Computed values

1. SnGe$_{2}$Si$_{3}$N$_{8}$ (space group Pm, No. 6): HSE06@PBE calculated band gap 4.03 eV
2. alpha-quartz silica, silicon-site boron, 11.1% B: GGA-PBE unit cell dimension a 4.946 Å, cell length c 5.445 Å, average of the 4 shortest interatomic distances from the doping site 1.471 Å, relative change in mean atomic volume -3.619 %